{"compound": "anti-La2O3-type Mg₃N₂", "system": "+1.5% biaxial strain parallel to (112̄0)", "method": "PBEsol", "reciprocal of the direction-averaged inverse hole effective mass [m_e]": 0.377, "energy difference ΔE with respect to the unstrained lattice [meV per atom]": 2.774, "mean in-plane stress σ∥ (positive = tensile) [GPa]": 2.846}